Calculated properties

Task: estimate the r2SCAN result for Na8SF6 (R-3, rhombohedral) (at the lattice parameters of Ag8SF6).
Answer: lowest optical phonon frequency at Γ (imaginary shown as negative) 37.19 cm-1

Task: estimate the PBEsol result for ZnV2O6 (C2) (+1.8% shear strain between [010] and [001]).
Answer: lowest optical phonon frequency at Γ (imaginary shown as negative) 54.52 cm-1, average ε_∞ 4.611 and mean long-wavelength refractive index 2.147